DFT results

Mg3BN3 (P4/mmm) / r2SCAN meta-GGA / mean linear expansion coefficient α at 100 K: 4.1 ppm/°C / mean linear expansion coefficient α at 200 K: 9.2 ppm/°C / mean linear expansion coefficient α at 300 K: 11.5 ppm/°C / mean linear expansion coefficient α at 400 K: 12.5 ppm/°C / mean linear expansion coefficient α at 500 K: 13.1 ppm/°C / mean linear expansion coefficient α at 700 K: 13.7 ppm/°C
alpha-Zr (P63/mmc) / r2SCAN meta-GGA / mean linear expansion coefficient α at 100 K: 4.4 ppm/°C / mean linear expansion coefficient α at 200 K: 5.7 ppm/°C / mean linear expansion coefficient α at 300 K: 6.0 ppm/°C / mean linear expansion coefficient α at 400 K: 6.2 ppm/°C / mean linear expansion coefficient α at 500 K: 6.3 ppm/°C / mean linear expansion coefficient α at 700 K: 6.4 ppm/°C [experiment: linear thermal expansion coefficient = 5.9 10⁻⁶/K (α (hexagonal))]
β-SeO2 / r²SCAN+rVV10 / mean linear expansion coefficient α at 100 K: 21.0 ppm/°C / mean linear expansion coefficient α at 200 K: 27.0 ppm/°C / mean linear expansion coefficient α at 300 K: 29.0 ppm/°C
Ti3Co20B6 (Fm-3m) / r2SCAN meta-GGA / mean linear expansion coefficient α at 100 K: 4.1 ppm/°C / mean linear expansion coefficient α at 200 K: 7.7 ppm/°C / mean linear expansion coefficient α at 300 K: 9.2 ppm/°C / mean linear expansion coefficient α at 400 K: 9.9 ppm/°C / mean linear expansion coefficient α at 500 K: 10.2 ppm/°C / mean linear expansion coefficient α at 700 K: 10.5 ppm/°C
trippkeite (CuAs2O4) / r2SCAN meta-GGA / mean linear expansion coefficient α at 100 K: 14.7 ppm/°C / mean linear expansion coefficient α at 200 K: 17.4 ppm/°C / mean linear expansion coefficient α at 300 K: 18.6 ppm/°C / mean linear expansion coefficient α at 400 K: 19.2 ppm/°C / mean linear expansion coefficient α at 500 K: 19.5 ppm/°C
ε1-Cu3Ge / r2SCAN meta-GGA / mean linear expansion coefficient α at 100 K: 13.9 ppm/°C / mean linear expansion coefficient α at 200 K: 18.0 ppm/°C / mean linear expansion coefficient α at 300 K: 18.9 ppm/°C / mean linear expansion coefficient α at 400 K: 19.3 ppm/°C / mean linear expansion coefficient α at 500 K: 19.5 ppm/°C / mean linear expansion coefficient α at 700 K: 19.7 ppm/°C
BaCr2O4 (Pmmn) / r²SCAN+U / mean linear expansion coefficient α at 1000 K: 8.4 ppm/°C / mean linear expansion coefficient α at 1300 K: 8.5 ppm/°C
TiTa3C4 (Pm-3m) / r2SCAN meta-GGA / mean linear expansion coefficient α at 100 K: 2.9 ppm/°C / mean linear expansion coefficient α at 200 K: 4.7 ppm/°C / mean linear expansion coefficient α at 300 K: 5.8 ppm/°C / mean linear expansion coefficient α at 400 K: 6.4 ppm/°C / mean linear expansion coefficient α at 500 K: 6.7 ppm/°C / mean linear expansion coefficient α at 700 K: 7.1 ppm/°C
L12 FePd3 (Pm-3m) / r2SCAN meta-GGA / mean linear expansion coefficient α at 100 K: 9.5 ppm/°C / mean linear expansion coefficient α at 200 K: 12.4 ppm/°C / mean linear expansion coefficient α at 300 K: 13.1 ppm/°C / mean linear expansion coefficient α at 400 K: 13.4 ppm/°C / mean linear expansion coefficient α at 500 K: 13.5 ppm/°C / mean linear expansion coefficient α at 700 K: 13.6 ppm/°C
La4MnOSe6 (P63mc) / r2SCAN meta-GGA / mean linear expansion coefficient α at 100 K: 11.3 ppm/°C / mean linear expansion coefficient α at 200 K: 13.5 ppm/°C / mean linear expansion coefficient α at 300 K: 14.1 ppm/°C / mean linear expansion coefficient α at 400 K: 14.3 ppm/°C / mean linear expansion coefficient α at 500 K: 14.4 ppm/°C / mean linear expansion coefficient α at 700 K: 14.5 ppm/°C
Zr3O (R-3c) / r2SCAN meta-GGA / mean linear expansion coefficient α at 100 K: 3.5 ppm/°C / mean linear expansion coefficient α at 200 K: 5.9 ppm/°C / mean linear expansion coefficient α at 300 K: 6.8 ppm/°C / mean linear expansion coefficient α at 400 K: 7.2 ppm/°C / mean linear expansion coefficient α at 500 K: 7.5 ppm/°C / mean linear expansion coefficient α at 700 K: 7.7 ppm/°C
Ti5Ge3 (P63/mcm) / r2SCAN meta-GGA / mean linear expansion coefficient α at 100 K: 4.6 ppm/°C / mean linear expansion coefficient α at 200 K: 7.7 ppm/°C / mean linear expansion coefficient α at 300 K: 8.6 ppm/°C / mean linear expansion coefficient α at 400 K: 9.0 ppm/°C / mean linear expansion coefficient α at 500 K: 9.3 ppm/°C / mean linear expansion coefficient α at 700 K: 9.5 ppm/°C
Co2FeAl (Fm-3m) / r2SCAN meta-GGA / mean linear expansion coefficient α at 100 K: 4.0 ppm/°C / mean linear expansion coefficient α at 200 K: 7.9 ppm/°C / mean linear expansion coefficient α at 300 K: 9.2 ppm/°C / mean linear expansion coefficient α at 400 K: 9.9 ppm/°C / mean linear expansion coefficient α at 500 K: 10.2 ppm/°C / mean linear expansion coefficient α at 700 K: 10.7 ppm/°C
pyrite-type PtP2 (Pa-3) / r2SCAN meta-GGA / mean linear expansion coefficient α at 100 K: 2.0 ppm/°C / mean linear expansion coefficient α at 200 K: 4.2 ppm/°C / mean linear expansion coefficient α at 300 K: 5.2 ppm/°C / mean linear expansion coefficient α at 400 K: 5.7 ppm/°C / mean linear expansion coefficient α at 500 K: 5.9 ppm/°C / mean linear expansion coefficient α at 700 K: 6.1 ppm/°C
ZrNi2Al5 (I4/mmm) / r2SCAN meta-GGA / mean linear expansion coefficient α at 1000 K: 12.0 ppm/°C / mean linear expansion coefficient α at 1300 K: 12.1 ppm/°C
MnCoGe (Pnma) / r2SCAN meta-GGA / mean linear expansion coefficient α at 100 K: 7.3 ppm/°C / mean linear expansion coefficient α at 200 K: 11.2 ppm/°C / mean linear expansion coefficient α at 300 K: 12.4 ppm/°C / mean linear expansion coefficient α at 400 K: 13.0 ppm/°C / mean linear expansion coefficient α at 500 K: 13.3 ppm/°C / mean linear expansion coefficient α at 700 K: 13.7 ppm/°C